DFT results

With r2SCAN meta-GGA, we obtain for Cu on BAs(001) an interface energy of 1.10 J/m².
With r2SCAN meta-GGA, we obtain for the Yb–InAlAs2(110) interface an interface energy of -2.93 J/m².
With r2SCAN meta-GGA, we obtain for the Os–AlSb(001) interface an interface energy of 1.53 J/m².
Calculations on the Ti5Si3–Si(110) interface with r2SCAN meta-GGA yield an interface energy of 0.701 J/m².
Calculations on ZrSi2 on InGaP2(001) with r2SCAN meta-GGA yield an interface energy of -0.549 J/m².
With r2SCAN meta-GGA, we obtain for the Tb–BP(110) interface an interface energy of -1.53 J/m².
With r2SCAN meta-GGA, we obtain for the Mg–GaAs(100) interface an interface energy of -0.124 J/m².
With r2SCAN meta-GGA, we obtain for HfSi on CdS(10-10) an interface energy of 0.0828 J/m².
With r2SCAN meta-GGA, we obtain for the NiSi–Si(100) interface, with interfacial Al an interface energy of 1.26 J/m².
With r2SCAN meta-GGA, we obtain for the Sb–ZnSe(001) interface an interface energy of 0.687 J/m².
With r2SCAN meta-GGA, we obtain for the ZrN–AlP(001) interface an interface energy of 1.56 J/m².
With r2SCAN meta-GGA, we obtain for IrSi on AlGaAs2(110) an interface energy of 1.35 J/m².